Calculated properties

SiH3Cl(ads) → SiH3(ads) + Cl(ads) on hexagonal MoSi2(10-11) (Si termination); harmonic transition-state theory on RPBE//rev-vdW-DF2 (remark: the saddle is mainly another motion than the bond's breaking; further bonds break past the saddle); log10(k_rev/s⁻¹) at 300 °C, per site at unit coverages 5.3; log10 of the fraction of gas-phase collisions with the surface that lead to reaction at 300 °C -7.7
H-elimination step cyclo[CH(CH3)CH2CH2CH2CH2]* → cyclo[C(CH3)CH2CH2CH2CH2]* + H* on an Ru(0001) slab; harmonic transition-state theory on RPBE//rev-vdW-DF2; log10(k_rev/s⁻¹) at 300 °C, per site at unit coverages 8.0; log10 of the fraction of gas-phase collisions with the surface that lead to reaction at 300 °C -17.5